First-principles data

ωB97M-V/SMD//B3LYP-D4 run on the aqueous cleavage of the Zr-O bond of Zr(OH)F2-OZr(OH)3 (a cluster model of ZrO2) by HF, 3 further explicit waters, etchant at 1 mol/L, a path on which the metal first binds the new group (remark: this method missed its lab check; the metal has fewer neighbors than in many solids, so may react far more easily than its film; the metal may hold too few waters; ωB97M-V's barriers on metals are below measured ones; forms with a further bridge, which can be much lower, were left out) finished: gas-phase electronic contribution to the activation free energy at 25 °C = 55.2 kJ mol⁻¹, contribution of implicit solvation to the free energy of activation at 25 °C = 0.1 kJ mol⁻¹, ZPE contribution to ΔG‡ at 25 °C = -2.4 kJ mol⁻¹, thermal enthalpy component of the free energy barrier at 25 °C = -0.6 kJ mol⁻¹, −TΔ‡S (25 °C) = 1.2 kJ mol⁻¹
PBEsol on HSE06 geometries run on beta-gallium oxide, germanium-for-gallium substitution neighboring a magnesium-for-gallium substitution, charge +1, spin 1/2, on the Ga site with 4 O at a mean 1.84 Å and the Ga site with 6 O at a mean 2.00 Å, about C1 symmetry, nucleus: Ga with 4 O at 1.82 to 1.90 Å, 1.9 Å from the atom with the most spin, the higher in isotropic coupling's size of 2 such (remark: the isotropic part lacks core polarization) finished: ⁶⁹Ga isotropic hyperfine coupling = -46.9 MHz, Ga-69 dipolar hyperfine constant A_dip (A∥ = A_iso + 2A_dip) = -1.13 MHz
GGA-PBEsol run on hydroxylated (1̄11)-oriented monoclinic HfO₂ surface with 2.3 × 10¹⁴ terminal and 2.3 × 10¹⁴ bridging OH per cm², band of the Si-Cl stretch of Cl bonded to Si (mixed with the skeletal bend at Si bonded to three Cl and two O; one mode per cell) at the reacting site after the step O-H* + SiCl4 → O-SiCl3* + HCl, 1.3 nm² cell (remark: not checked against measurements; the product may have lower forms; rough, from few k-points) finished: I_IR per cell (in-plane, x + y) = 37 km/mol
r2SCAN+rVV10 run on α-cristobalite SiO2(101) with 4.9 single silanols per nm², band of the bend of OH bonded to Ga and Hf (mixed with the Hf-O stretch of O bonded to Ga and Hf; Hf-O stretch of OH bonded to Hf; one mode per cell) at the reacting site after the step Hf-O-H* + GaMe3 → Hf-O-GaMe2* + CH4 (earlier: HfCl4 binds at O-H and loses Cl as HCl, then H2O replaces the grafted group's Cl with OH, releasing HCl (three times)), 1.6 nm² cell (remark: not checked against measurements; the product may have lower forms) finished: absolute IR intensity A per cell (E-field perpendicular to the surface) = 3.8 km/mol
r²SCAN run on MgO (Fm-3m), B on Mg's site next to N on O's site, charge 0 (remark: such values missed their lab check, which had only other elements; the frozen core may make Mg's shifts 10 to 20% too large) finished: initial-state Mg 2p BE shift vs. the perfect crystal (avg. of 2 atoms, 2.1 Å from defect center) = 0.03 eV, initial-state Mg 2p BE shift vs. the perfect crystal (avg. of 2 atoms, 2.5 Å from defect center) = -0.24 eV, Mg 2p XPS binding energy shift from the pristine host (initial-state approximation, one atom 2.9 Å away from the defect center) = 0.21 eV, Mg 2p XPS binding energy shift from the pristine host (initial-state approximation, one atom 3.0 Å away from the defect center) = 0.33 eV, initial-state Mg 2p BE shift vs. the perfect crystal (avg. of 2 atoms, 4.2 Å from defect center) = 0.43 eV, Mg 2p XPS binding energy shift from the pristine host (initial-state approximation, one atom 4.7 Å away from the defect center) = -0.43 eV
LAK ΔSCF on r2SCAN geometries run on a-InGaZnO (In:Ga:Zn = 3:1:1), In atom (neighbours O at 2.16, 2.22, 2.29, 2.30 and 2.36 Å; H at 1.80 Å; nearest metal In at 3.29 Å; 1.8 Å from the defect) at interstitial H (charge -1; as H on metal; nearest metals In at 1.8 Å, In at 2.2 Å, In at 2.8 Å, Ga at 3.6 Å and In at 3.6 Å) (remark: not checked against measurements; a learned potential made the glass; the structure isn't a minimum in HSE06; usually not the lowest form at this charge; includes a lasting rearrangement of the glass; without the cell's charged background, about 0.2 eV higher per unit of positive charge) finished: ΔE_B(In 3d) with respect to the pristine-film In average = 0.04 eV
RPBE-D3//r2SCAN+rVV10 run on GaN(101̄0) with one NH₂ on each top Ga and one H on each top N, with adsorbed O₃, coverage 1.01 per nm², reacted: split into NOH2 (with NH2 from the surface, unbound) and O2 (on Ga), 1 O-O bond opened (remark: not checked against measurements; other products may be lower) finished: energy of reactive adsorption from the gas phase, negative for exothermic adsorption = -1.32 eV
ωB97M-V//r2SCAN+rVV10 with a CCSD(T) cluster correction run on H-covered diamond(110), reaction H(g) + H* → H2(g) (abstraction by a radical) at a surface C atom, 1.07 nm² cell (remark: r2SCAN+rVV10 missed its lab check on barriers) finished: activation energy from the adsorbed state = 0.19 eV, transition state energy with respect to the isolated reactants = 0.25 eV, reverse activation energy from the adsorbed products = 0.58 eV, E_a,overall incl. desorption (largest energy increase from any state to a later one) = 0.25 eV